Formula	Space group	System	measured	Theory	Remark	Result
LaNi2Al3	P6/mmm	Y substituting for La, 1 in 9	-	r²SCAN	-	lattice constant a 5.364 Å; lattice constant c 4.023 Å; mean distance from the doped site to its 18 nearest neighbours 3.220 Å; change in volume per atom -0.698 %
Mg2SiO4 (magnesium orthosilicate)	P-3m1, No. 164	Re replacing Mg (site 1 of 2), 1 in 8	undoped Mg2SiO4 (forsterite, Pnma): band gap = 7.8 eV	HSE06+SOC	-	calculated widest gap near the Fermi level 3.959 eV
(11-20)-oriented MgSSe2Zn2 surface	P3m1, No. 156	8.0 Å film	-	HSEsol	-	electron affinity 3.37 eV
(100)-oriented CoIr2Mn surface	I-4m2, No. 119	3.6 Å film	-	r²SCAN	-	density of states within about 0.2 eV of the Fermi level 0.880 states/eV per atom; spin polarisation near the Fermi level -24.98 %; largest spin moment on one atom 4.106 μB
Sr2BaBN3	P4/mmm	-	-	MN15	-	calculated band gap 1.98 eV
N8TaY3Zr3	R-3m, No. 166	Pb replacing Zr, 1 in 12	-	SG4	doubtful: it includes the strain energy of another functional's geometry	substitution energy 6.91 eV
Ge3Y5	P63/mcm, No. 193	Zr replacing Y (8-fold site), 1 in 20	-	optB88-vdW	-	density of states within about 0.4 eV of the Fermi level 0.675 states/eV per atom
Ga4In2Se3Te3	Cm, No. 8	atomically thin sheet, 1 layer	-	rMS-RPBEl	doubtful	electron affinity 3.71 eV
Au6Si	P4/mmm, No. 123	Pt replacing Au (site 2 of 3), 1 in 24	-	r²SCAN	-	lattice constant a 4.170 Å; lattice constant c 7.059 Å; mean distance from the doped site to its 12 nearest neighbours 2.913 Å; change in volume per atom -0.535 %
(010)-oriented Ag3CaGa3 surface	P21/m, No. 11	8.7 Å film	-	HSE12s	-	calculated band gap 0.00 eV
CuO8P2Zn2	P-1, No. 2	neutral O vacancy defect (site 3 of 4), 26-atom cell	-	PBEsol	-	calculated widest gap near the Fermi level 2.312 eV; calculated gap between filled and empty levels 0.203 eV
BiINdO4Sb	I4/mmm, No. 139	-	-	r²SCAN	-	net moment 0.38 μB/atom
Ge6MoWZr8	I-42m, No. 121	-	-	r²SCAN+rVV10	-	density of states within about 0.4 eV of the Fermi level 0.538 states/eV per atom; energy of mixing from Zr4MoGe3 and Zr4WGe3 in the I4/mcm structure 0.032 meV/atom
Ba2Pd6SiAs	R-3m	-	-	SCAN+rVV10	-	density of states within about 0.4 eV of the Fermi level 0.338 states/eV per atom
MgPd2Ag	P4/mmm	-	-	r²SCAN+rVV10+SOC	-	density of states within about 0.4 eV of the Fermi level 0.305 states/eV per atom
(110)-oriented Co4Pt5Zn surface	P4/mmm, No. 123	7.6 Å film	-	HSE06	doubtful: the cells may be in different spin or electronic states, so their differences needn't come from the stated change	density of states within about 0.2 eV of the Fermi level 0.336 states/eV per atom; spin polarisation near the Fermi level -28.86 %; largest spin moment on one atom 2.567 μB